Computed values

With r2SCAN, we obtain for Cu5Al (space group P-62m) a reflectance at a wavelength of 450 nm of 58 %, a reflectance at a wavelength of 550 nm of 75 %, a reflectance at a wavelength of 633 nm of 84 % and a reflectance at a wavelength of 650 nm of 84 %.
With r2SCAN, we obtain for Sr5Rh2Bi (space group I4/mcm) a density of states at the Fermi level of 0.49 per eV per atom.
Calculations on CoCrSe3 (space group Cmc21) with r2SCAN yield a m(Co) of 1.72 μB and a m(Cr) of 2.83 μB.
With r2SCAN+rVV10, we obtain for CoSI (space group C2/m) a m*_h,b of 0.64 m0, an effective hole mass along a direction tilted 15° from the normal to the b–c plane of 1.6 m0 and a hole eff. mass (15° from c) of 6.7 m0.
Calculations on BaMg5Ga3 (space group Cmcm) with r2SCAN yield a free-carrier plasma energy without interband screening of 3.34 eV, a smallest principal value of unscreened ħω_p of 2.69 eV, an energy of the lowest plasmon mode of 11.02 eV, a localized surface plasmon resonance quality factor −ε_1/ε_2 at 633 nm of 0.30, a solar-weighted absorptance of an optically thick sample of 36 % and a luminous transmittance of a 10 nm thick film of 21 %.
Calculations on PbCd6O8 (space group Fm-3m) with r2SCAN yield an electron effective mass for density of states calculations of 0.18 m0, an effective density of states in the conduction band at 300 K of 1.9e+18 cm⁻³, a CB1–CB2 separation of 3.38 eV, a m_h* of 1.1 m0, a hole DOS effective mass of 5.1 m0 and a N_v at 300 K of 2.9e+20 cm⁻³.
With r2SCAN, we obtain for SrCa2Ga (space group Pnma) a minimum calcium–gallium bond distance d_min of 3.21 angstrom and a minimum strontium–gallium bond distance d_min of 3.32 angstrom.
Calculations on Nd4Si3S12 (space group R3c) with r2SCAN (remark: 4f levels left out) yield a theoretical band-gap energy of 2.43 eV.
Calculations on ScMg3Cu8 (space group R3m) with r2SCAN yield a zz component of the Sc electric-field-gradient tensor in its principal axis system of -0.63 ×10²¹ V/m², a η of the EFG at Sc of 0.00, a Sc quadrupolar coupling constant C_Q (absolute value) of 3.36 MHz and a highest-frequency Sc NQR line of 0.720 MHz.
Calculations on C9H13N5O5 (space group P21) with r2SCAN+rVV10 yield a C 2p orbital occupancy per atom of 2.4, an occupied C 2p band centre relative to the VBM of -5.78 eV, a H 1s orbital occupancy per atom of 0.6, an occupied H 1s band centre relative to the VBM of -5.97 eV, an O 2p orbital occupancy per atom of 4.6 and an occupied O 2p band centre relative to the VBM of -3.95 eV.
Calculations on V5F11 (space group P21/c) with r2SCAN+U yield a theoretical direct gap E_g^dir of 0.33 eV.
With r2SCAN+rVV10, we obtain for RbLa2CuSe3S (space group Cmcm) a hole effective mass along [100] of 1.8 m0, a hole effective mass along c of 8.4 m0 and a m*_h,b of 27 m0.
Calculations on Mn2FeAs2 (space group Ibam) with r2SCAN yield a minimum iron–arsenic bond distance d_min of 2.46 angstrom and a minimum manganese–arsenic bond distance d_min of 2.60 angstrom.
With r2SCAN, we obtain for Sr2Au3Sb (space group Fmmm) a CIE L* of 75, a redness (a*) of 3, a colour coordinate b* of 5 and a C* (CIELAB color) of 6.
Calculations on TiPt5Ga (space group P4/mmm) with r2SCAN yield a zz component of the Ti electric-field-gradient tensor in its principal axis system of -1.15 ×10²¹ V/m², a η of the EFG at Ti of 0.00, a Ti quadrupolar coupling constant C_Q (absolute value) of 6.88 MHz, a highest-frequency Ti NQR line of 1.48 MHz, a zz component of the Ga electric-field-gradient tensor in its principal axis system of 0.06 ×10²¹ V/m² and a η of the EFG at Ga of 0.00.
Calculations on ScCu4Al (space group F-43m) with r2SCAN yield a zz component of the Sc electric-field-gradient tensor in its principal axis system of 0.00 ×10²¹ V/m², a zz component of the Cu electric-field-gradient tensor in its principal axis system of -5.76 ×10²¹ V/m², a η of the EFG at Cu of 0.00, a Cu quadrupolar coupling constant C_Q (absolute value) of 30.6 MHz, a highest-frequency Cu NQR line of 15.3 MHz and a zz component of the Al electric-field-gradient tensor in its principal axis system of 0.00 ×10²¹ V/m².
Calculations on silver dithionate (AgSO3) (space group P21/c) with HSE06 yield a theoretical band-gap energy of 4.82 eV.
With r2SCAN, we obtain for Hf2Fe (space group Fd-3m) a paramagnetic Curie temperature θ_p of 281 K.
With r2SCAN+U, we obtain for double perovskite barium nickel tungstate a T_N of 32 K, a mean-field critical temperature of 44 K, a paramagnetic Curie temperature θ_p of -46 K and a magnon band width of 12 meV.
With r2SCAN, we obtain for Y2MgFe2 (space group P4/mbm) an enthalpy of formation of 0.06 eV/atom.
Calculations on Rb2TlInCl6 (space group P21/c) with r2SCAN+rVV10 yield a bulk-to-shear modulus ratio of 3.17, a v_l of 2.77 km/s, a shear wave velocity of 1.30 km/s, a mean sound speed of 1.47 km/s, a Θ_D of 139 K and a κ_L,min of 0.30 W/mK.
Calculations on Ti2RuRh9 (space group P4/mmm) with r2SCAN yield a V/N of 13.9 Å^3/atom.
With r2SCAN+U, we obtain for Y2NiRuO6 (space group P21/c) an elastic stiffness constant C11 of 262 GPa, an elastic stiffness constant C12 of 166 GPa, an elastic stiffness constant C13 of 114 GPa, an elastic stiffness constant C22 of 322 GPa, an elastic stiffness constant C23 of 154 GPa and an elastic stiffness constant C33 of 281 GPa.
With r2SCAN+rVV10, we obtain for C16H12O5 (space group P-1) a theoretical band-gap energy of 1.69 eV.